Computed values

rev-vdW-DF2 predicts that Au_2 on clean Si(100)-p(2×2) with buckled dimers (unreacted with the surface) (remark: the same calculation in r2SCAN+rVV10 missed its lab check; may include a change of the surface itself; a much lower form may have been missed; the heaped form may be barely stable, or a saddle) has an energy of the heaped or upright form less the flat-lying form of 2.11 eV.

RPBE gives cluster of 6 Sn atoms on Mo(110) (unreacted with the surface) (remark: the same calculation in r2SCAN+rVV10 missed its lab check; a larger cell may hold a lower, longer shape) an energy of the heaped or upright form less the flat-lying form of 1.05 eV.